First-principles data

compound & case & method & remark & calculated band gap [eV] \\
\hline
perovskite SrTiO3 with 6 Pb for Sr in 8 formula units & one quasi-random cell, stress-free, space group P4mm & HSE06 on r2SCAN+rVV10 geometries & not checked against measurements & 2.9 \\